Calculated properties

At the rVV10 level, Nb3Se2 (niobium selenide) [I4/mmm, no. 139] (remark: without LO-TO splitting) shows a highest zone-center phonon frequency of 273 cm⁻¹.
At the r2SCAN level, V4WOs [Cmmm] shows a density of 11.72 g/cm³, a mean distance to the nearest neighbour of 2.603 Å, a lattice constant a of 4.254 Å, a lattice constant b of 9.036 Å, a lattice constant c of 4.258 Å and a mean distance from the Os site to its 8 nearest neighbours of 2.610 Å.
According to r2SCAN, Ti3Pt2NiGa3 [P-62m] has a density of states within about 0.2 eV of the Fermi level of 0.564 states/eV per atom.
According to PET-MAD-S 1.6 (machine-learned potential), Mg2SSe4TeZn4 [C2/m, no. 12] has a lowest optical phonon at the zone centre (negative if imaginary) of -71.92 cm⁻¹.